DFT results

Compound; Symmetry; System; Method; Result
WC; P-6m2; Na migration by the vacancy mechanism, on W's site, paired with a vacancy of W; r2SCAN; "Bader charge of Na in the lowest-energy configuration 0.79 e; m_Na, lowest-energy state 0.0 μB; relaxation volume in the lowest-energy state 2.6 Å^3; shortest Na-C distance in the lowest-energy state 2.32 Å; shortest Na-W distance in the lowest-energy state 2.95 Å"
NiSi; Pnma; Na migration by the interstitial mechanism, axes b < a < c; r2SCAN; "net Bader charge of the Na atom in the transition state 0.75 e; Na magnetic moment at the saddle point 0.0 μB; V_rel (saddle point) 22.4 Å^3; closest Na-Ni contact in the saddle-point configuration 2.34 Å; closest Na-Si contact in the saddle-point configuration 2.45 Å"